First-principles data

Ag4IBrCl2 in I-4 was studied in r2SCAN+rVV10, where its electron density of states mass equals 0.26 m_e, its effective density of conduction states at 300 K equals 3.3e+18 per cm³, its distance to the next conduction band equals 2.93 eV, its hole mass equals 1.4 m_e, its hole density of states mass equals 2.4 m_e and its effective density of valence states at 300 K equals 9.2e+19 per cm³.
Within r2SCAN, EuO$_8$RbW$_2$ in C2/c, #15 is found to have an electron density of states mass of 11 m_e, an effective density of conduction states at 300 K of 8.6e+20 per cm³, a distance to the next conduction band of its spin of 0.01 eV, a hole mass of 6.8 m_e, a hole density of states mass of 5.5 m_e and an effective density of valence states at 300 K of 3.3e+20 per cm³.
AsCaCoFO$_4$ in C2/c, #15 was studied in r2SCAN+U, where its electron density of states mass equals 0.48 m_e, its effective density of conduction states at 300 K equals 8.3e+18 per cm³, its distance to the next conduction band of its spin equals 0.23 eV, its hole mass equals 12 m_e, its hole density of states mass equals 18 m_e and its effective density of valence states at 300 K equals 1.9e+21 per cm³.
LiAcMgSe3 in P21/m was studied in r2SCAN, where its electron density of states mass equals 1.2 m_e, its effective density of conduction states at 300 K equals 3.3e+19 per cm³, its distance to the next conduction band equals 0.17 eV, its hole mass equals 0.93 m_e, its hole density of states mass equals 1.7 m_e and its effective density of valence states at 300 K equals 5.4e+19 per cm³.
NiSiO$_3$ (nickel metasilicate) in C2/c, #15 was studied in r2SCAN+U, where its electron density of states mass equals 19 m_e, its effective density of conduction states at 300 K equals 2e+21 per cm³, its distance to the next conduction band of its spin equals 0.00 eV, its hole mass equals 3.2 m_e, its hole density of states mass equals 4.3 m_e and its effective density of valence states at 300 K equals 2.2e+20 per cm³.
Within r2SCAN+rVV10, Rb$_3$Sc$_3$Se$_8$Zr in R$\bar{3}$m, #166 is found to have an electron density of states mass of 0.79 m_e, an effective density of conduction states at 300 K of 1.8e+19 per cm³, a distance to the next conduction band of 0.10 eV, a hole mass of 0.57 m_e, a hole density of states mass of 1.5 m_e and an effective density of valence states at 300 K of 4.7e+19 per cm³.
Within r2SCAN, ZnS in P3m1 is found to have an electron density of states mass of 0.20 m_e, an effective density of conduction states at 300 K of 2.3e+18 per cm³, a distance to the next conduction band of 0.47 eV, a hole mass of 1.2 m_e, a hole density of states mass of 1.8 m_e and an effective density of valence states at 300 K of 6e+19 per cm³. Measurements on ZnS (wurtzite, P63mc) find a hole mass of 0.6 m_e.
O$_2$Sm$_2$Te in I4/mmm, #139 was studied in r2SCAN, where its electron density of states mass equals 5.9 m_e, its effective density of conduction states at 300 K equals 3.6e+20 per cm³, its distance to the next conduction band equals 1.24 eV, its hole mass equals 0.49 m_e, its hole density of states mass equals 2.7 m_e and its effective density of valence states at 300 K equals 1.1e+20 per cm³.
Within HSE06+SOC, CdO in Fm-3m is found to have an electron density of states mass of 0.17 m_e, an effective density of conduction states at 300 K of 1.7e+18 per cm³, a hole mass of 0.90 m_e, a hole density of states mass of 5.6 m_e and an effective density of valence states at 300 K of 3.3e+20 per cm³.
Within r2SCAN+rVV10, Tl4PbTe3 in I4/mcm is found to have an electron density of states mass of 0.13 m_e, an effective density of conduction states at 300 K of 1.2e+18 per cm³, a distance to the next conduction band of 0.47 eV, a hole mass of 0.24 m_e, a hole density of states mass of 0.24 m_e and an effective density of valence states at 300 K of 2.9e+18 per cm³.
Within r2SCAN, GaNOZn in Pca2$_1$, #29 is found to have an electron density of states mass of 0.19 m_e, an effective density of conduction states at 300 K of 2.1e+18 per cm³, a distance to the next conduction band of 3.49 eV, a hole mass of 1.4 m_e, a hole density of states mass of 2.4 m_e and an effective density of valence states at 300 K of 9.4e+19 per cm³.
Within r2SCAN, La$_2$N$_5$V$_2$ in P1, #1 is found to have an electron density of states mass of 3.6 m_e, an effective density of conduction states at 300 K of 1.7e+20 per cm³, a distance to the next conduction band of its spin of 0.01 eV, a hole mass of 9.8 m_e, a hole density of states mass of 9.1 m_e and an effective density of valence states at 300 K of 6.9e+20 per cm³.